Calculated properties

| formula | symmetry | case | theory | remark | result |
|---|---|---|---|---|---|
| ZrInAgTe$_3$ | No. 11 | (010) surface, 4.1 Å film | DFT (r2SCAN) | - | γ$_{surf}$ 0.2 J/m² |
| PuP | Fm-3m | As substituting for P, 1 in 16 | DFT-PBEsol | - | density of states N(E) averaged over approximately E$_F$ ± 0.4 eV 2.874 states/eV per atom; near-E$_F$ spin polarization 94.26 %; total spin magnetic moment of the cell 78.59 Bohr magnetons; maximum site-projected spin moment 4.519 Bohr magnetons |
| Sn$_7$Si$_5$ | No. 8 | - | PET-OMat-S (machine-learned potential) | - | v$_L$ (polycrystal) 4.171 km/s; polycrystalline shear wave velocity 2.361 km/s; Debye temperature (elastic) 246.4 K |
| Co8Pt | I4/mmm | - | DFT (r2SCAN) | - | volume per atom 11 Å3/atom |
| N$_2$SI$_2$ | No. 14 | - | r2SCAN+D3(BJ) | - | effective mass of electrons 2.02 m₀ |
| UCs$_2$S$_4$ | No. 139 | - | M05 | - | theoretical largest gap near E$_F$ 2.610 eV; theoretical E$_{gap}$ (HOMO-LUMO) 2.610 eV |
| YHSe$_2$ | - | neutral Se-site vacancy (4-fold site) in a sheet, 32-atom cell | r2SCAN+D3(BJ)-ATM | - | total spin magnetic moment of the cell 0.000 Bohr magnetons; maximum site-projected spin moment 0.090 Bohr magnetons |
| AlNi$_3$La$_2$Ge$_4$ | No. 115 | - | DFT (r2SCAN) | - | formation energy from the elements -0.7 eV/atom |
| Sc$_4$CNO$_2$ | No. 139 | (100) surface, 11.2 Å film | hybrid DFT (HSE06) | doubtful | E$_{vac}$ − E$_F$ 2.0 eV |
| Ni$_2$PdCoFe$_2$ | - | (100)-oriented slab, about 11 Å thick (on the ordered crystal's own axes), with Au for the outermost Ni | DFT (r2SCAN) | - | net spin moment 1.5 μ_B/atom |
| NiPd$_3$Co$_2$ | No. 8 | Ga incorporated on the Ni sublattice, 1 in 6 | vdW-DF2 | doubtful: it includes the strain energy of another functional's geometry | substitution energy -0.9 eV |
| Pt$_3$V | No. 11 | (001) surface, 8.9 Å film | DFT (r2SCAN) | doubtful | net spin moment 0.1 μ_B/atom |